DFT results

compound & symmetry & case & functional & remark & result \\
\hline
TaNi3 & Pmmn & r2SCAN structure, axes a < c < b & r2SCAN + Boltzmann transport with a constant mean free path & not checked against measurements & transverse orbital magnetoresistance Δρ/ρ (averaged over three axes, with field times mean free path at 100 T nm) 0.97 %; transverse orbital magnetoresistance Δρ/ρ (averaged over three axes, with field times mean free path at 1000 T nm) 30 %; longitudinal orbital magnetoresistance Δρ/ρ (averaged over three axes, with field times mean free path at 100 T nm) 0.45 %; longitudinal orbital magnetoresistance Δρ/ρ (averaged over three axes, with field times mean free path at 1000 T nm) 9.2 % \\
gas-phase reaction Ir(iPr-amd)(CO)2 + H2 → IrH(CO)2 + HiPr-amd & - & iPr-amd: N,N'-diisopropylacetamidinato & PBE0-D3(BJ) & - & magnitude of the transition state's imaginary frequency 239 cm-1; H-H distance in the transition state (breaking bond) 0.858 Å; Ir-N distance in the transition state (breaking bond) 2.581 Å; N-H distance in the transition state (forming bond) 1.780 Å; Ir-H distance in the transition state (forming bond) 1.827 Å \\